Calculated properties

gas-phase dissociation AlMeBr → AlMe + Br | CCSD(T)//ωB97X-D3(BJ) (remark: not checked against measurements) | BDE(0 K): 2.86 eV
gas-phase dissociation BMe3(OH2) → BMe2(OH2) + CH3 | PBE0-D3(BJ)//ωB97X-D3(BJ) (remark: not checked against measurements) | BDE(0 K): 4.11 eV
removal of NH2 from gaseous SnCl2(NH2)2 to leave SnCl2(NH2) | ωB97M-V//ωB97X-D3(BJ) (remark: not checked against measurements) | BDE(0 K): 3.05 eV
the gas-phase dissociation Ru(PF3)4 → Ru(PF3)3 + PF3 | B2GP-PLYP-D3(BJ)//ωB97X-D3(BJ) (remark: not checked against measurements; a ground state's spin is unsure) | BDE(0 K): 2.02 eV